Calculated properties

Crystal	Case	Theory	Remark	Result
acetylacetone (enol) adsorbed on bare Ge(100), with buckled dimers (p(2×2))	not dissociated, surface concentration 0.78E14 cm-2	r²SCAN+rVV10	this method missed its lab check	adsorption energy (negative if bound) -1.25 eV
HCOOH adsorbed on Rh(211) precovered with 1.7 hfac per nm²	1.78 nm² cell, hfac: hexafluoroacetylacetonate	RPBE//rev-vdW-DF2	the same calculation in rev-vdW-DF2 missed its lab check on clean surfaces; the search may have missed a lower arrangement of the layer; the clean surface's cell may differ in width	change in adsorption energy from the clean surface (positive if weaker) 0.06 eV
Si(100)-(2×1):F with one F per dimer atom	etch step F2(g) → F (on a further Si) + F (on a further Si and its neighbour Si), with the surface's Si-Si parted (the first reaction of F2 near the C-Si dimer bond of (*Si)2(*SiF)CF; C in place of the reacting Si atom), 1.18 nm² surface cell	r²SCAN+rVV10	this method missed its lab check on barriers; another bond may react more easily	activation barrier (from the adsorbed state) 0.02 eV; transition-state energy (relative to the separated reactants) -0.22 eV; reverse barrier 5.86 eV; overall barrier (largest rise from any state to a later one) 0.02 eV
InGaZnO$_4$ (amorphous, low density, 5.53 g/cm³)	Ga atom (with a share of the trapped electrons; neighbours O at 1.88, 1.92 and 1.95 Å; nearest metal Zn at 2.44 Å; 4.25 Å from the defect) at an O vacancy holding one H (charge -1; as H on metal; the missing O was bonded to 2 In and 1 Zn; nearest metals In at 2.0 Å, In at 2.1 Å, Zn at 2.7 Å, Zn at 3.5 Å and In at 3.6 Å)	LAK on r²SCAN geometries	such values missed their lab check; a learned potential made the glass; it may ionize in a larger cell; metals trap two of the electrons, and in HSE06 such forms are almost never as stable as charge +1	quadrupole coupling C_Q of ⁷¹Ga -26.6 MHz; field-gradient asymmetry η 0.63